Computed values

Task: estimate the r2SCAN+rVV10//rev-vdW-DF2 result for adsorbed SiH2I on Si-terminated C54-TiSi2(111) (remark: the same calculation in rev-vdW-DF2 missed its lab check).
Answer: formation energy taking SiH4(g), HI(g) and H2(g) as reference states -1.47 eV

Task: estimate the r2SCAN-D4//PBE0-D3(BJ) result for the gas-phase reaction WEt5 → WHEt4 + C2H4 (remark: not checked against measurements).
Answer: reaction enthalpy ΔHr at T = 298 K 94.3 kJ mol⁻¹

Task: estimate the a collision-limit estimate on r2SCAN-D4//PBE0-D3(BJ) result for the gas-phase reaction As(SMe)3 → As(SMe)2 + SMe (remark: not checked against measurements).
Answer: log10 of an upper bound on the high-pressure rate constant in s⁻¹ at 200 °C -6.1, log10 of an upper bound on the high-pressure rate constant in s⁻¹ at 300 °C -1.7 and log10 of an upper bound on the high-pressure rate constant in s⁻¹ at 400 °C 1.4

Q: What does transition-state theory on PBE0-D3(BJ) give for the gas-phase reaction GaEt3 → GaHEt2 + C2H4 (remark: not checked against measurements)?
A: The log10 of the high-pressure-limit rate constant in s⁻¹ at 200 °C is -3.0, the log10 of the high-pressure-limit rate constant in s⁻¹ at 300 °C is -0.2 and the log10 of the high-pressure-limit rate constant in s⁻¹ at 400 °C is 1.8.

Q: What does scalar-relativistic Hartree-Fock give for a single gas-phase pair of neutral O and Ta atoms (lowest electronic state found, relative to the separate atoms) (remark: not checked against measurements; lacks spin-orbit coupling, which matters here)?
A: The interaction energy ΔE_int at 1.4 Å is -0.274 eV and the interaction energy ΔE_int at 1.5 Å is -2.781 eV.

Task: estimate the LAK on r2SCAN geometries result for an O atom (neighbours Ga at 1.93 Å (which has 4 O), Ga at 1.96 Å (4 O), Ga at 1.97 Å (4 O), Ga at 2.13 Å (5 O); 2.21 Å from the defect) at an O vacancy (charge +2; the missing O was bonded to 2 Ga and 1 Zn; nearest metals Ga at 1.8 Å, Zn at 2.0 Å, Ga at 2.1 Å, Ga at 3.3 Å and Ga at 3.7 Å) in amorphous InGaZnO4 with a low mass density of 5.53 g cm⁻³ (remark: such values missed their lab check; a learned potential made the glass).
Answer: ¹⁷O quadrupole coupling constant (C_Q) -1.74 MHz and asymmetry ηQ of the quadrupole coupling tensor 0.75

Q: What does RPBE//r2SCAN+rVV10 give for the reaction Zn(CF3COO)2* + 2 H* (on O) → Zn vacancy holding 2 H + Zn(CF3COO)2(g) at a top Zn atom (originally bonded to 3 O) on clean w-ZnO(10-10) (1.34 nm² cell) (remark: not checked against measurements; a state may be metastable)?
A: The energy required for desorption of the etch product is 1.84 eV.

Task: estimate the optB88-vdW//rev-vdW-DF2 result for SiClCH3(ads) on Cu(111) (remark: the same calculation in rev-vdW-DF2 missed its lab check).
Answer: formation energy w.r.t. CH4(g) + SiH4(g) + HCl(g) + H2(g) -1.03 eV

Task: estimate the transition-state theory on ωB97M-V//r2SCAN+rVV10 result for the reaction Zn (adatom) + Ga (top layer) → Zn (top layer) + Ga (adatom) (an adatom's exchange into the top layer) on GaP(110) clean surface (1.25 nm² cell) (remark: not checked against measurements).
Answer: log k (base 10, s⁻¹), 400 °C 2.9, log k (base 10, s⁻¹), 550 °C 4.7 and log k (base 10, s⁻¹), 700 °C 6.0

Task: estimate the rev-vdW-DF2 result for cyclo-CH2CH2CH2CH2CH2CH2CH2CH2 adsorbed on Ru(0001) (remark: this method missed its lab check).
Answer: adsorbate binding energy (negative = attractive) -0.86 eV and formation energy w.r.t. CH4(g) + H2(g) 4.61 eV

Task: estimate the ωB97M-V//r2SCAN+rVV10 result for the reaction Sc* + AlCl3(g) → [1 Al in Sc's place]* + ScCl3(g) at a top Sc atom (originally bonded to 5 O) on bare bixbyite Sc2O3(111) surface (1.67 nm² cell) (remark: not checked against measurements).
Answer: conversion-step reaction energy (negative = exothermic) 0.61 eV

Task: estimate the HSE06 on r2SCAN geometries result for an In atom (bonded to 6 O; to 5 O without the defect; 3.30 Å from the defect) at interstitial H (charge -1; as H on metal; nearest metals In at 1.9 Å, In at 1.9 Å, In at 2.8 Å, In at 3.0 Å and In at 3.3 Å) in amorphous oxide of In and Ga in the atomic ratio 2:1 (remark: such values missed their lab check, which had only other elements; a learned potential made the glass; usually not the lowest form at this charge; includes a lasting rearrangement of the glass).
Answer: quadrupole coupling constant C_Q of ¹¹⁵In -186 MHz

Task: estimate the LDA result for wurtzite Al0.67Sc0.33N with Ga on 8.33% of the cation sites ((0001) film at -1% biaxial strain, one quasi-random Al28Sc16Ga4N48 cell, uniform polarization reversal through the layered hexagonal structure) (remark: the same calculation in r2SCAN+rVV10 missed its lab check; real films switch at far lower fields).
Answer: intrinsic coercive field for forward switching, from the steepest slope of the energy path 24.4 MV/cm and intrinsic coercive field from max. dE/dP along the path, backward switching 24.5 MV/cm

Task: estimate the ωB97M-V//ωB97X-D3(BJ) result for the gas-phase ion-pair formation e⁻ + ZrCl2(NEt2) → ZrCl2⁻ + NEt2⁺ (rearranged) + e⁻ (remark: not checked against measurements).
Answer: thermochemical threshold at 0 K 7.62 eV

Q: What does r2SCAN give for a substitutional vanadium impurity in fcc Ir in Fm-3m (remark: the same calculation in PBEsol missed its lab check)?
A: The elastic dipole P, with Pij = P δij (positive for expansion of the host) is -3.3 eV.

Q: What does transition-state theory on r2SCAN+rVV10 give for the reaction NH2* + toluidine → C7H8N* + NH3 (toluidine = p-toluidine) on a-Si3N4 with 4.3 NH2/nm² and 4.3 NH/nm² (1.16 nm² cell, gas at 10 Pa) (remark: this method missed its lab check on sticking probabilities; crowded by its periodic images; its edge-sharing tetrahedra may be unusually reactive; one patch of a glass that a learned potential made; the slab has a lower form; with estimated vibrations)?
A: The log10 of the site-normalised net rate (s⁻¹) at 150 °C, parallel reactions not considered is -13.8, the log10 of the site-normalised net rate (s⁻¹) at 250 °C, parallel reactions not considered is -11.5, the log10 of the site-normalised net rate (s⁻¹) at 350 °C, parallel reactions not considered is -9.9 and the log10 of the site-normalised net rate (s⁻¹) at 450 °C, parallel reactions not considered is -8.8.

Task: estimate the HSE06 result for the Mn interstitial in zinc-blende Si0.5Ge0.5 (an ordered alloy, net spin 4 μB at charge +1 and 3 μB at charge 0) (remark: the spin is unsure; such energies were too low in their lab check).
Answer: vertical optical transition energy for electron ionization at q = 0 0.19 eV, Eem for hole capture at q = 0 (vertical, if radiative) 0.90 eV and vertical valence-band-to-defect transition energy, initial charge +1 1.07 eV

Q: What does r2SCAN give for P at the Σ5 (210)[001] symmetric tilt grain boundary in bcc Mo (one solute atom per 0.89 nm²) (remark: only its sign was checked against measurements)?
A: The solute-induced change in the work of separation per solute atom in the Rice-Wang model, lowest-energy site on either fracture surface (negative = embrittling) is -0.93 eV and the W_sep(segregated) − W_sep(clean), solute at the lowest-energy site on either fracture surface is -0.17 J/m2.

Task: estimate the HSE06 result for a Pb atom occupying a Si lattice site in alpha-quartz SiO2 (net spin 1 μB at charge -1 and 0 μB at charge -2) (remark: other motions may carry the capture; one vibration describes it poorly; such barriers missed their lab check, and real ones can be far lower).
Answer: electron capture barrier from Marcus theory (initial charge state -1) 0.14 eV

Task: estimate the HSE06 result for a B atom occupying an As lattice site in ordered In0.75Al0.25As in P-43m (an ordered alloy).
Answer: spectral width of the emission at T = 300 K (e⁻ capture, initial q = -1) 0.27 eV

Q: What does LAK on r2SCAN geometries give for an O atom (of a hydroxyl; neighbours In at 2.27 Å (which has 5 O), In at 2.39 Å (6 O), In at 2.43 Å (6 O); H at 0.976 Å; 0.98 Å from the defect) at interstitial H (charge +1; as a hydroxyl; nearest metals In at 2.4 Å, In at 2.5 Å, In at 2.6 Å, In at 2.8 Å and In at 3.3 Å) in amorphous In-Zn oxide (In:Zn = 5:1) (remark: such values missed their lab check; a learned potential made the glass)?
A: The ¹⁷O quadrupole coupling constant (C_Q) is -6.09 MHz and the asymmetry ηQ of the quadrupole coupling tensor is 0.47.

Task: estimate the HSE06 result for near-interfacial H_i defect in an a-Al2O3/a-InGaZnO4 stack (0.1 Å into the amorphous Al2O3 from interface 2, bonded to 1 O at charge +1, bonded to 1 Ga at charge -1) (remark: one site in one model; its depth differs with its charge).
Answer: spin-only total magnetic moment of the supercell, charge state +1 0.00 μ_B, shortest bond length of the H atom, to O, charge state +1 0.970 Å and Q(H) from IAO analysis, charge state +1 0.40 e

Task: estimate the r2SCAN + T-matrix and Boltzmann transport result for W on B's site in BN in F-43m (neutral, 1 unpaired electron) (remark: this method missed its lab check; leaves out scattering by the defect's spin or reorientation; the force constants are rough).
Answer: κL at 300 K with 1 × 10¹⁷ defects/cm³ 798 W/m-K, κph (T = 300 K, n_def = 1 × 10¹⁸ cm⁻³) 750 W/m-K, 300 K lattice thermal conductivity at a defect density of 1E19 cm-3 587 W/m-K, κph (T = 300 K, N_def = 1 × 10²⁰ cm⁻³) 250 W/m-K and kL (300 K, defect conc. 1e21 cm⁻³) 49.9 W/m-K

Q: What does ωB97M-V//ωB97X-D3(BJ) give for the gas-phase dissociation TiMeF⁺ → TiMe⁺ + F (remark: not checked against measurements)?
A: The D(0 K) is 5.46 eV.